Calculated properties

LDA gives orthorhombic GeO8Si3 [#47] (pressure: 10 GPa) an effective mass of electrons of 0.55 m₀.
r²SCAN predicts that trigonal GdLaO3 [#156] (remark: doubtful) has an effective mass of electrons of 0.91 m₀.
LDA gives Ta2O5 [Cm] (+4.5% shear strain between [100] and [010]) (remark: doubtful: the differences between the cells may be largely numerical noise or rounding) an effective mass of electrons of 2.25 m₀.
GGA-PBEsol gives monoclinic AlBGa2N4 [#8] an effective mass of electrons of 0.32 m₀.